Computed values

Q: What does LAK on r2SCAN geometries give for a Ga atom (bonded to 4 O; 3.96 Å from the defect) at interstitial H (charge -1; as H on metal; nearest metals In at 1.9 Å, In at 2.2 Å, Ga at 2.6 Å, Ga at 2.6 Å and Zn at 2.8 Å) in non-crystalline InGaZnO₄ (remark: such values missed their lab check; a learned potential made the glass; usually not the lowest form at this charge)?
A: The quadrupole interaction constant C_Q of the ⁷¹Ga nucleus is 19.4 MHz.

Q: What does r2SCAN with semicore states give for a Ga atom (bonded to 4 O at 1.82 to 1.87 Å) in amorphous indium gallium zinc oxide with an atomic ratio of In:Ga:Zn = 10:1:1 (defect-free quenched configuration #1) (remark: such values missed their lab check; a learned potential made the glass)?
A: The quadrupole interaction constant C_Q of the ⁷¹Ga nucleus is -15.0 MHz.

Q: What does HSE06 on r2SCAN geometries give for a Ga atom (bonded to 4 O; 3.88 Å from the defect) at interstitial H (charge -1; as H on metal; nearest metals Zn at 1.6 Å, Zn at 1.7 Å, Zn at 2.9 Å, Ga at 3.2 Å and In at 3.5 Å) in amorphous indium gallium zinc oxide with an atomic ratio of In:Ga:Zn = 1:1:4 (remark: such values missed their lab check; a learned potential made the glass; usually not the lowest form at this charge; includes a lasting rearrangement of the glass)?
A: The quadrupole interaction constant C_Q of the ⁷¹Ga nucleus is -15.5 MHz.

Task: estimate the r2SCAN meta-GGA result for a Ga atom (bonded to 5 O; 3.85 Å from the defect) at an O vacancy (charge 0; the missing O was bonded to 3 Ga; nearest metals Ga at 1.5 Å, Ga at 1.6 Å, Ga at 2.2 Å, Ga at 3.4 Å and Ga at 3.5 Å) in amorphous Ga2O3 (remark: such values missed their lab check; a learned potential made the glass).
Answer: quadrupole interaction constant C_Q of the ⁷¹Ga nucleus -11.9 MHz and η_Q 0.83

Q: What does r2SCAN with semicore states give for a Ga atom (bonded to 4 O at 1.82 to 1.86 Å) (the 3rd highest in coupling of 3 such) in non-crystalline Ga-Zn oxide of metal composition Ga:Zn = 5:1 (defect-free quenched configuration #1) (remark: such values missed their lab check; a learned potential made the glass)?
A: The quadrupole interaction constant C_Q of the ⁷¹Ga nucleus is -9.2 MHz.

Q: What does LAK on r2SCAN geometries give for a Ga atom (bonded to 4 O; 3.03 Å from the defect) at interstitial H (charge +1; as a hydroxyl; nearest metals In at 2.6 Å, In at 2.7 Å, In at 2.7 Å, In at 3.0 Å and Ga at 3.0 Å) in non-crystalline In-Ga oxide of metal composition In:Ga = 1:1 (remark: such values missed their lab check; a learned potential made the glass; includes a lasting rearrangement of the glass)?
A: The quadrupole interaction constant C_Q of the ⁷¹Ga nucleus is 25.9 MHz.

Q: What does HSE06 on r2SCAN geometries give for a Ga atom (with a share of the trapped electrons; neighbours O at 1.87, 1.94 and 2.11 Å; nearest metal Zn at 2.33 Å; 1.09 Å from the defect) at an O vacancy holding one H (charge -1; as H on metal; the missing O was bonded to 2 In and 1 Zn; nearest metals Ga at 1.1 Å, Zn at 1.8 Å, Zn at 2.0 Å, In at 3.3 Å and Zn at 3.4 Å) in amorphous indium gallium zinc oxide with an atomic ratio of In:Ga:Zn = 3:1:1 (remark: such values missed their lab check; a learned potential made the glass; it may ionize in a larger cell; metals trap two of the electrons, and in HSE06 such forms are almost never as stable as charge +1; the sign means little, as η is near 1)?
A: The quadrupole interaction constant C_Q of the ⁷¹Ga nucleus is 36.6 MHz and the η_Q is 0.97.

Q: What does r2SCAN meta-GGA give for a Ga atom (bonded to 4 O; 3.88 Å from the defect) at interstitial H (charge +1; as a hydroxyl; nearest metals Zn at 2.3 Å, Zn at 2.4 Å, Zn at 2.8 Å, In at 2.9 Å and Zn at 2.9 Å) in amorphous indium gallium zinc oxide with an atomic ratio of In:Ga:Zn = 4:2:3 (remark: such values missed their lab check; a learned potential made the glass; the sign means little, as η is near 1)?
A: The quadrupole interaction constant C_Q of the ⁷¹Ga nucleus is -10.2 MHz and the η_Q is 0.99.

Q: What does LAK on r2SCAN geometries give for a Ga atom (bonded to 4 O; 3.07 Å from the defect) at interstitial H (charge +1; as a hydroxyl; nearest metals Ga at 2.4 Å, In at 2.6 Å, In at 2.9 Å, Zn at 3.0 Å and Ga at 3.1 Å) in amorphous indium gallium zinc oxide with an atomic ratio of In:Ga:Zn = 2:3:1 (remark: such values missed their lab check; a learned potential made the glass; includes a lasting rearrangement of the glass)?
A: The quadrupole interaction constant C_Q of the ⁷¹Ga nucleus is -15.7 MHz.

Q: What does r2SCAN with semicore states give for a Ga atom (bonded to 5 O at 1.91 to 2.03 Å) in amorphous In-Ga oxide (In:Ga = 1:5) (defect-free, quenched sample 1) (remark: such values missed their lab check; a learned potential made the glass)?
A: The quadrupole interaction constant C_Q of the ⁷¹Ga nucleus is 10.9 MHz.

Task: estimate the HSE06 on r2SCAN geometries result for a Ga atom (bonded to 4 O; 3.81 Å from the defect) at interstitial H (charge -1; as a hydroxyl; nearest metals Zn at 2.5 Å, Zn at 2.5 Å, Zn at 2.6 Å, Zn at 2.6 Å and Zn at 3.1 Å) in non-crystalline Ga-Zn oxide of metal composition Ga:Zn = 1:5 (remark: such values missed their lab check; a learned potential made the glass; metals trap two of the electrons, and in HSE06 such forms are almost never as stable as charge +1; includes a lasting rearrangement of the glass).
Answer: quadrupole interaction constant C_Q of the ⁷¹Ga nucleus 13.4 MHz

Q: What does r2SCAN meta-GGA give for a Ga atom (bonded to 4 O; 2.92 Å from the defect) at an O vacancy (charge +2; the missing O was bonded to 1 In and 2 Ga; nearest metals Ga at 2.4 Å, In at 2.5 Å, Ga at 2.9 Å, Ga at 2.9 Å and Ga at 3.3 Å) in amorphous indium gallium zinc oxide with an atomic ratio of In:Ga:Zn = 1:4:1 (remark: such values missed their lab check; a learned potential made the glass)?
A: The quadrupole interaction constant C_Q of the ⁷¹Ga nucleus is 54.6 MHz and the η_Q is 0.20.

Q: What does LAK on r2SCAN geometries give for a Ga atom (bonded to 5 O; 3.65 Å from the defect) at interstitial H (charge -1; as a hydroxyl; nearest metals Zn at 2.4 Å, Zn at 2.4 Å, Zn at 2.5 Å, Ga at 2.8 Å and In at 3.0 Å) in amorphous indium gallium zinc oxide with an atomic ratio of In:Ga:Zn = 1:1:2 (remark: such values missed their lab check; a learned potential made the glass; it may ionize in a larger cell; metals trap two of the electrons, and in HSE06 such forms are almost never as stable as charge +1)?
A: The quadrupole interaction constant C_Q of the ⁷¹Ga nucleus is -17.0 MHz.

Q: What does r2SCAN meta-GGA give for a Ga atom (bonded to 4 O; 3.04 Å from the defect) at an O vacancy holding two H (charge +2; as one H on metal and a hydroxyl; the missing O was bonded to 2 Ga and 1 Zn; nearest metals Ga at 1.8 Å, Ga at 1.9 Å, Zn at 2.3 Å, Zn at 2.7 Å and Zn at 3.6 Å) in non-crystalline Ga-Zn oxide of metal composition Ga:Zn = 1:2 (remark: such values missed their lab check; a learned potential made the glass)?
A: The quadrupole interaction constant C_Q of the ⁷¹Ga nucleus is 11.6 MHz and the η_Q is 0.76.

Q: What does r2SCAN with semicore states give for a Ga atom (bonded to 4 O at 1.83 to 1.87 Å) in amorphous indium gallium zinc oxide with an atomic ratio of In:Ga:Zn = 2:1:3 (defect-free quenched configuration #1) (remark: such values missed their lab check; a learned potential made the glass)?
A: The quadrupole interaction constant C_Q of the ⁷¹Ga nucleus is 13.3 MHz.

Q: What does r2SCAN meta-GGA give for a Ga atom (bonded to 4 O at 1.82 to 1.86 Å) in amorphous indium gallium zinc oxide with an atomic ratio of In:Ga:Zn = 2:1:2 (defect-free quenched configuration #2) (remark: such values missed their lab check; a learned potential made the glass)?
A: The quadrupole interaction constant C_Q of the ⁷¹Ga nucleus is 12.0 MHz and the η_Q is 0.59.